r²SCAN ΔSCF predicts that an O atom (neighbours Ga at 1.88 Å (which has 4 O), Zn at 2.04 Å (4 O), Zn at 2.04 Å (5 O), In at 2.14 Å (5 O)) in am-InGaZnO₄ (quenched, defect-free, sample ID 6) (remark: not checked against measurements; a learned potential made the glass) has an O 1s core-level shift (CLS) from the mean O binding energy in the pristine film of 0.68 eV.